Compound & Space group & Method & Formation energy per atom [eV atom⁻¹] \\
\hline
La$_{4}$As$_{2}$TeS & No. 74 & r²SCAN+rVV10 & -2.01 \\
Ca$_{7}$CrN$_{6}$ (calcium chromium nitride) & No. 60 & r²SCAN & -1.02 \\